DFT results

Compound; System; Method; Remark; Result
OH-terminated SiO2(101) (α-cristobalite, single silanols, 4.9 OH nm⁻²); etch step (*NH)Si(CH3)3 + HCl(g) → *NH2 + SiCl(CH3)3(g) (HCl breaking the last Si-N back bond), simulation cell of 1.63 nm²; r2SCAN+rVV10; "the saddle covers only a later part of the step; so low a frequency is only rough"; lower-bound value of the transition structure's imaginary frequency 124 cm-1
β-phase Si3N4(0001) at coverages of 6.0 NH2 nm⁻² and 6.0 NH nm⁻²; reaction N-H* + Ge(NMe2)4 → N-Ge(NMe2)3* + HNMe2 (first ligand exchange), in-plane supercell area of 1.50 nm²; r2SCAN+rVV10; so low a frequency is only rough; saddle-point imaginary-mode frequency (lower bound) 56 cm-1